SnRh2Y3, film, in (101) orientation,, film thickness ~10 Å, plane indexed on the ordered lattice, Pt replacing the outermost Rh atoms | BLYP | work function φ 2.78 eV
BiAu4Pd4 in #139, (110) face, 12.3 Å thin film | vdW-DF-C09 | work function φ 5.19 eV
WZrPdSe6 in #8, freestanding sheet, 1 ML | HSE06+D3(BJ) (remark: doubtful) | work function φ 5.72 eV
NbVO4 in #35, (100) face, 9.9 Å thin film | r²SCAN (remark: doubtful: the cell isn't fully relaxed) | work function φ 4.57 eV
Y6In2N in Fm-3m, (111) surface, 11.1 Å film | HSE | work function φ 3.58 eV
Pt2Fe in #194, (10-10) face, 14.9 Å thin film | r²SCAN | work function φ 4.53 eV
Ag2GaAl6 in C2/m, (100) surface, 4.2 Å film | HSE | work function φ 4.42 eV
IrNb in #51, (001) face, 14.5 Å thin film | GGA-PBEsol | work function φ 4.46 eV
SnCuAuAg in #11, (100) face, 10.2 Å thin film | HSE | work function φ 4.40 eV
CuIr2Sc3 in #65, (100) face, 9.1 Å thin film | r²SCAN | work function φ 3.69 eV
Mg6RhAg in I4/mmm, (100) surface, 6.8 Å film | rev-vdW-DF2 | work function φ 4.03 eV
Ag4La5 in #12, (010) face, 6.0 Å thin film | HSE | work function φ 3.02 eV
filled β-Mn-type Pd2Mo3N, (001) face, 10.2 Å thin film | HSE03 | work function φ 4.26 eV
TaHfSe in #129, freestanding sheet, 2L | HSE06+D3(BJ) | work function φ 4.01 eV
PoSe3 in #229, (001) face, 11.7 Å thin film | SCAN+rVV10 (remark: doubtful) | work function φ 5.15 eV
PtPd8 in I4/mmm, (001) surface, 3.9 Å film | BEEF-vdW | work function φ 5.34 eV
PtNi3 in R-3m, (11-20) surface, 3.9 Å film | PBEsol+SOC | work function φ 4.88 eV
In2Au3Pt in #12, (100) face, 6.3 Å thin film | r²SCAN | work function φ 4.47 eV
BaSc2S3 in P-3m1, (11-20) surface, 3.8 Å film | optB88-vdW | work function φ 2.50 eV
ScYSe2 in #164, (10-10) face, 9.9 Å thin film | MS-PBEl | work function φ 3.20 eV
Co2Fe8Si in #12, (100) face, 13.7 Å thin film | GGA-PBEsol | work function φ 4.55 eV
Mo6Ta in #139, (100) face, 7.9 Å thin film | r²SCAN+SOC | work function φ 3.92 eV
AlSCl, neutral antisite Cl on the S sublattice in a sheet, 36-atom host supercell | GGA-PBEsol (remark: doubtful) | work function φ 4.17 eV
In6Co4Ca in #121, (001) face, 4.8 Å thin film | r²SCAN | work function φ 4.17 eV